Simulation summary

Compound  Case  Theory  Remark  Result
P63/mmc Tb(10-10) on I4mm BaSrTi2O6(110) [perovskite (100)]  -  r2SCAN+rVV10  -  smallest cross-interface atomic separation 2.36 Å; interface dipole potential -0.63 eV
ScPd₃/4H-SiC(0001̄) interface  -  r2SCAN  -  interfacial energy 1.42 J m⁻²
interface of InSb with Hg₀.₃₇₅Mg₀.₆₂₅S₀.₀₆₂₅Te₀.₉₃₇₅ on a (110) InSb substrate  -  HSE06 + spin-orbit coupling  -  valence band lineup (InSb measured from Hg₀.₃₇₅Mg₀.₆₂₅S₀.₀₆₂₅Te₀.₉₃₇₅) 0.904 eV; calculated energy gap of InSb 0.077 eV; calculated energy gap of Hg₀.₃₇₅Mg₀.₆₂₅S₀.₀₆₂₅Te₀.₉₃₇₅ 1.328 eV
P63/mmc Ti2GaN(0001) on F-43m ZnSe(111)A  -  r2SCAN+rVV10  -  smallest cross-interface atomic separation 2.50 Å; interface dipole potential 1.54 eV
K₂Se₃(110) covered by BaTiSi₃O₉(0001)  -  r2SCAN+rVV10 with HSE06 band edges  -  valence band lineup (BaTiSi₃O₉ measured from K₂Se₃) -2.60 eV; conduction band lineup (BaTiSi₃O₉ measured from K₂Se₃) 0.99 eV
YOF(0001) covered by TiAl(101)  -  r2SCAN+rVV10  this method failed a lab check: work of separation  work of separation per unit area 0.55 J m⁻²
Au(100)/1L ZrS₂ junction  -  r2SCAN+rVV10  -  unrelaxed separation energy per unit area 0.715 J m⁻²; interfacial spacing 2.538 Å; contact work function 5.170 eV; change in E_vac after adding the 2D layer 0.134 eV
largely disordered Al₃Lu on top of ZrO₂, with 4.5 O/nm² at the interface  -  r2SCAN with HSE06 band edges  a learned potential made the glass; doubtful  Schottky barrier to the valence band 4.343 eV
Te substituting for Si at the TiSi(010)/Si(110) interface  1.59×10¹⁴ per cm²  HSE06  the contact is strongly strained; an idealized interface; the same calculation in r2SCAN failed its lab check  ΔE vs. main interface site (Si site, Si interior) 2.83 eV; energy at the substitutional site in the third Si atomic layer relative to the main interface site 1.89 eV; site energy w.r.t. the main interface site (substitutional, 1st Si atomic layer) 0.00 eV; site energy when replacing silicon in the interior of TiSi, with the main interface site taken as zero 3.06 eV
interface of Al₀.₃₁₂₅Ga₀.₆₈₇₅N with Al₀.₄₃₇₅Ga₀.₅₆₂₅N on a (0001) GaN substrate  -  HSE06 + spin-orbit coupling  this method failed a lab check: barrier for holes  valence band lineup (Al₀.₃₁₂₅Ga₀.₆₈₇₅N measured from Al₀.₄₃₇₅Ga₀.₅₆₂₅N) 0.041 eV
Si₀.₉Ba₀.₁O₁.₃₈N₀.₃₅/GaN heterojunction  -  r2SCAN  a learned potential made the glass  gate insulator density ρ_ins 2.746 g cm⁻³; ε_inf (insulator) 2.503
Si incorporated on Al or In sites at the In₀.₅Al₀.₅As/InP(001) heterojunction interface  1.43×10¹⁴ per cm²  r2SCAN  -  ΔE_seg (InP bulk → interface) -0.06 eV; ΔE_seg (In₀.₅Al₀.₅As bulk → interface) -0.27 eV; impurity energy difference (In₀.₅Al₀.₅As bulk minus InP bulk) 0.21 eV
Cu(111) on KCl(110) (rock salt structure)  -  r2SCAN+rVV10  this method failed a lab check: a work of adhesion's change between two substrates  interface separation energy 0.46 J m⁻²; work of adhesion (limited to the metal's work of cohesion) 0.46 J m⁻²; contact angle 139 °
BaAgP(0001) covered by Nb₅N₆(0001)  -  r2SCAN+rVV10  -  smallest cross-interface atomic separation 2.51 Å; interface dipole potential 2.22 eV
Ni₂Si(210)/RuAl(110) interface  -  r2SCAN+rVV10  this method failed its lab check  interface separation energy 4.16 J m⁻²; work of adhesion (limited to the metal's work of cohesion) 4.16 J m⁻²; contact angle 57 °
NiSi₂(111) covered by Ta₃Al₂C(110)  -  r2SCAN+rVV10  -  work of separation per unit area 3.28 J m⁻²; smallest cross-interface atomic separation 2.41 Å; work function of Ta₃Al₂C minus that of NiSi₂ -0.55 eV
amorphous Sr0.6Ca0.4O1 on GaN  -  r2SCAN with hybrid band edges  a learned potential made the glass  valence band offset (VBO, barrier for holes from GaN into Sr₀.₆Ca₀.₄O₁) 0.027 eV
corundum-type Al₂O₃(0001)/Sb(0001) interface  -  r2SCAN+rVV10 with HSE06 band edges  -  Schottky barrier to the conduction band 5.03 eV
amorphous SiO₂/largely crystalline HfO₂ with an oxide layer whose cations are 75% Dy and 25% Gd  -  r2SCAN with HSE06's opening  a learned potential made the glass; 4f levels left out  calculated slab band-gap energy 4.936 eV
GeSe/Sb₂Te₂Se heterobilayer  -  HSE06 with r2SCAN's spin-orbit shift  -  calculated energy gap of Sb₂Te₂Se 0.762 eV; calculated energy gap of GeSe 1.819 eV
Fm-3m Ag(110) on Pmn21 Cu2CdSiS4(010)  -  r2SCAN+rVV10  -  smallest cross-interface atomic separation 2.57 Å; interface dipole potential -0.38 eV
Zr₀.₉Zn₀.₁O₁.₉/GaN heterojunction  -  dielectric-dependent PBE0  a learned potential made the glass  calculated band-gap energy of the gate insulator 5.538 eV
Pm-3m LaB6(111) on P-4m2 InGaAs2(100) [zincblende (110)]  -  r2SCAN+rVV10 with HSE06 band edges  this method failed a lab check: a barrier's change between two metals on one substrate  Schottky barrier to the conduction band -0.04 eV; Schottky barrier to the valence band 0.60 eV
Si(111) covered by Sn(101)  -  r2SCAN+rVV10  -  smallest cross-interface atomic separation 2.62 Å
interface of β-Al₀.₅In₀.₂₅Ga₁.₂₅O₃ with β-AlIn₀.₂₅Ga₀.₇₅O₃ on a (010) β-AlIn₀.₂₅Ga₀.₇₅O₃ substrate  -  a dielectric-dependent hybrid + spin-orbit coupling  -  conduction band lineup (β-AlIn₀.₂₅Ga₀.₇₅O₃ measured from β-Al₀.₅In₀.₂₅Ga₁.₂₅O₃) 0.410 eV; calculated energy gap of β-Al₀.₅In₀.₂₅Ga₁.₂₅O₃ 5.191 eV; calculated energy gap of β-AlIn₀.₂₅Ga₀.₇₅O₃ 5.796 eV
AlGa on amorphous ZrO2  -  r2SCAN  a learned potential made the glass  vacuum work function of the separated metal slab 4.143 eV; unrelaxed interfacial separation energy per unit area 1.737 J m⁻²
hexagonal BN(0001) covered by Zr(0001)  -  r2SCAN+rVV10  this method failed a lab check: work of separation  work of separation per unit area 0.72 J m⁻²
LiAlGe(110) with a WB(001) overlayer  -  r2SCAN+rVV10 with HSE06 band edges  this method failed a lab check: a barrier's change between two metals on one substrate  Schottky barrier to the conduction band 0.17 eV; Schottky barrier to the valence band 0.16 eV
interface of β-Al₁.₅In₀.₂₅Ga₀.₂₅O₃ with β-Al₀.₅In₀.₂₅Ga₁.₂₅O₃ on a (010) β-Al₀.₅In₀.₂₅Ga₁.₂₅O₃ substrate  -  a dielectric-dependent hybrid + spin-orbit coupling  this method failed a lab check: barrier for holes  valence band lineup (β-Al₁.₅In₀.₂₅Ga₀.₂₅O₃ measured from β-Al₀.₅In₀.₂₅Ga₁.₂₅O₃) -0.269 eV
Ba0.5Pb0.5HfO3/LaScO3 on Ba0.5Pb0.5HfO3(001)  -  a dielectric-dependent hybrid + spin-orbit coupling  this method failed a lab check: barrier for electrons  conduction band lineup (LaScO₃ measured from Ba₀.₅Pb₀.₅HfO₃) 1.217 eV
TiAl(101) on LiGaO2(010) (β-NaFeO2 structure)  -  r2SCAN+rVV10  this method failed its lab check  interface separation energy 2.11 J m⁻²; work of adhesion (limited to the metal's work of cohesion) 2.11 J m⁻²; contact angle 88 °
cubic GeTe(100) covered by Ni₃Se₂(101̄1)  -  r2SCAN+rVV10  -  smallest cross-interface atomic separation 2.60 Å; interface dipole potential 0.52 eV